r2SCAN gives SrIrPdAl5 (Imm2) a closest Ir–Al contact distance of 2.37 Å, a closest Pd–Al contact distance of 2.37 Å and a closest Sr–Pd contact distance of 3.34 Å.
r2SCAN gives Cu3Bi (Pm-3m) a closest Cu–Bi contact distance of 2.81 Å and a NN Cu–Cu separation of 2.81 Å.
r2SCAN predicts that ScRuSn2 (I4/mmm) has a closest Ru–Sn contact distance of 2.69 Å, a closest Sc–Ru contact distance of 2.84 Å and a NN Sn–Sn separation of 3.12 Å.
r2SCAN+rVV10 gives VSe2 (P21/m) a closest V–Se contact distance of 2.46 Å.